Calculated properties

## magnesium zinc vanadium oxide Mg2ZnV2O8 (C2/m, monoclinic)
AM05 results
cell volume per atom: 11.1 Å^3/atom